First-principles data

[PET-MAD-S 1.6 (machine-learned potential)] tetragonal Sn4BiTe5 (I4/m): polycrystalline shear modulus in the Voigt-Reuss-Hill approximation = 16.70 GPa, E_VRH = 43.78 GPa, single-crystal elastic constant C11 = 88.34 GPa, single-crystal elastic constant C12 = 21.32 GPa, single-crystal elastic constant C13 = 6.65 GPa, single-crystal elastic constant C33 = 101.4 GPa
[G0W0+BSE] BaAlSiF (P4/nmm), (100) surface, 4.2 Å film: binding energy E_b of the lowest-energy direct exciton = 0.854 eV, lowest bright exciton energy = 1.686 eV
[r²SCAN] monoclinic PbTi3O7 (P2_1/m), Sb dopant on a Pb site, 1 out of 4: substitution energy = 1.28 eV
[HISS] MgZnTe2, slab cut parallel to the (110) plane, approx. thickness 11 Å, S instead of the outermost Te: conduction band minimum below the vacuum level = 3.42 eV
[WC] BaPd2Cu3 (P6/mmm), neutral Ba interstitial, 36-atom cell: density of states within about 0.4 eV of the Fermi energy = 0.324 states/eV per atom
[PBEsol] (001)-oriented orthorhombic Pd8InGa2 surface (Immm), 18.2-Å-thick slab: density of states within about 0.2 eV of the Fermi energy = 0.437 states/eV per atom
[r²SCAN] hexagonal Be2Hf (P6/mmm), Nb dopant on a Hf site, 1 out of 12: density of states within about 0.4 eV of the Fermi energy = 0.496 states/eV per atom
[PBEsol] orthorhombic BaYAgIn (Imm2): volume = 29.0 Å3/atom
[vdW-DF2] rutile-type SiO2, Cd dopant on a Si site, 1 out of 16: substitution energy = 9.53 eV
[r²SCAN] orthorhombic Ca2CdAsSb (Cmc2_1): lattice parameter along the a axis = 4.434 Å, unit-cell parameter b = 16.58 Å, unit-cell parameter c = 7.611 Å
[PBEsol] LiFeSn2O6 (C2/c), (001) surface, 5.5 Å film (remark: not the ground state): calculated band gap = 0.77 eV
[r²SCAN] WRh2Cu, slab cut parallel to the (100) plane, film thickness ca. 8 Å, Miller indices {110} in the underlying tetragonal lattice, Ni substitution at the outermost Cu positions: density of states within about 0.2 eV of the Fermi energy = 1.042 states/eV per atom
[r2SCAN+rVV10] (100)-oriented monoclinic CuNiO2 surface (C2/m), 12.1-Å-thick slab (remark: doubtful): max. atomic spin moment m_s = 1.553 μ_B
[HSE06] (100)-oriented tetragonal LaNb2Al4 surface (I4/mmm), 7.0-Å-thick slab (remark: doubtful: it includes the strain energy of another functional's geometry): surface energy per unit area = 1.68 J/m²
[r²SCAN] monoclinic Y2Nb2C3 (C2/m): volume = 15.7 Å3/atom
[rev-vdW-DF2] orthorhombic AlSe (Cmcm): volume = 25.2 Å3/atom
[HSE06] monoclinic Cs2TeO2F4 (C2/m), N dopant on an O site, 1 out of 8: calculated max. energy gap near E_F = 2.821 eV, calculated highest occupied to lowest unoccupied eigenvalue gap = 2.821 eV, total spin moment m_s of the cell = 1 μ_B, max. atomic spin moment m_s = 0.726 μ_B
[vdW-DF-cx] SnPt3S8, neutral Sn-on-Pt antisite (site 1 of 2) in a sheet, supercell of 36 atoms: conduction band minimum below the vacuum level = 4.71 eV
[LDA] W (Im-3m): density of states within about 0.4 eV of the Fermi energy = 0.557 states/eV per atom
[PBEsol] orthorhombic MoIr2 (Pnma): calculated band gap = 0.00 eV
[PBEsol] (100)-oriented orthorhombic HfTiNi2Si2 surface (Pmn2_1), 5.5-Å-thick slab: surface energy per unit area = 2.72 J/m²
[LDA] SrCo2Ga2 (I4/mmm), (100) surface, 8.3 Å film: magnetization M = 0.28 Bohr magnetons per atom
[r2SCAN-L] (001)-oriented tetragonal CaPd4Ge2 surface (P4_2/mnm), 5.8-Å-thick slab: work function = 4.03 eV
[r²SCAN] (101)-oriented tetragonal Y2ScTe2 surface (P4/mbm), 12.4-Å-thick slab: mean nearest-neighbour distance = 3.015 Å, film thickness measured between the outermost atomic centers = 12.29 Å, minimum nearest-neighbour distance = 2.908 Å